zinc-blende GaP, (Cd_Ga–N_P) defect complex, charge -1, atom: Cd with 1 N at 2.31 Å and 3 P at 2.53 Å, part of the defect; HSE06 ΔSCF on r2SCAN geometries (remark: such values missed their lab check, which had only other elements; one k-point can split like atoms by about 0.3 eV); Cd 3d BE shift referenced to the cadmium-on-gallium defect with charge -1 0.18 eV
zinc-blende CdTe (F4̄3m, #216), Pb_Cd center, charge +2, atom: Cd with 4 Te at 2.81 to 2.93 Å, 4.7 Å from the defect; r2SCAN ΔSCF (remark: such values missed their lab check, which had only other elements; less sure, as charge may have moved towards the hole); Cd 3d core-level shift relative to the perfect crystal 0.53 eV; core-hole screening component of the cadmium 3d XPS chemical shift vs. the defect-free crystal -0.03 eV
zinc-blende InP (F-43m), Cd on In's site next to Si on In's site, charge 0, atom: Cd with 4 P at 2.54 to 2.61 Å, part of the defect; PBEsol ΔSCF on r2SCAN geometries (remark: such values missed their lab check, which had only other elements; one k-point can split like atoms by about 0.3 eV); Cd 3d BE shift referenced to the cadmium-on-indium defect with charge -1 0.30 eV